Computed values

α-cristobalite SiO2(101) with 4.9 Q³ silanols/nm², surface O atom (bonded to Si, and to Hf of the adsorbate; 0.3 Å below the adsorbate-free surface's top heavy atom) beside the adsorbed product of the step O-HfCl3* + HCOOH → O-HfCl2(O2CH)* + HCl (earlier: HfCl4 binds at O-H and loses Cl as HCl), coverage = 0.61/nm2; r2SCAN+rVV10 (remark: the product may have lower forms); internuclear distance of the oxygen-silicon bond 1.62 Å; interatomic distance of the O-Hf bond (substrate to adsorbate) 1.93 Å